Fe₃GaC₂ (P6₃/mmc, #194) was studied in AM05, where its density of states within about 0.4 eV of the Fermi energy equals 0.834 states/eV per atom, its spin polarization near EF equals -36.06 % and its largest on-site spin moment equals 1.635 μB.

SrCd₆ZnAg₃ (Amm2, #38) (at 6 gigapascals) was studied in r2SCAN, where its density of states within about 0.4 eV of the Fermi energy equals 0.367 states/eV per atom.